First-principles data

compound  space group  case  functional  remark  result
Ge2 O6 Sn1  C222  constrained to the SnSi2O6 lattice  DFT (PBEsol)  -  nearest-neighbor distance averaged over all atoms 1.728 Å; avg. NN distance at the Ge site (4 neighbors) 1.707 Å
Ir6 Mo1 Nb1  P-6m2  -  r2SCAN+rVV10  -  N(E) within ~0.2 eV of EF 0.456 states/eV per atom
Ge1 In1 O1 Sc1  R-3m  -  LAK  -  N(E) within ~0.2 eV of EF 0.331 states/eV per atom
InAgO  Cmme  -  DFT (PBE)  doubtful  lattice parameter c 4.509 Å
lead selenide (PbSe)  -  sheet, under an in-plane biaxial strain of +1%  GFN1-xTB (tight binding)  without LO-TO splitting  highest-frequency Γ mode without LO–TO splitting 201 cm⁻¹
Mn2AsPS6  -  sheet, +3% biaxial strain in its plane  DFT (PBEsol)  doubtful  electron affinity 4.79 eV
B2 Co1 Fe1  I-4m2  -  DFT (PBEsol)  -  N(E) within ~0.2 eV of EF 0.542 states/eV per atom; spin polarisation in the vicinity of the Fermi level -47.17 %; largest on-site spin moment 1.591 μB
In1 Te3 V1  P3m1  +2% biaxial (0001) strain at constant perpendicular cell length  PBE+D3(BJ)  -  N(E) within ~0.2 eV of EF 0.645 states/eV per atom; spin polarisation in the vicinity of the Fermi level 94.43 %; largest on-site spin moment 1.983 μB; strain energy 5.715 meV atom⁻¹; average of the two in-plane principal stresses (tension taken as positive) 1.616 GPa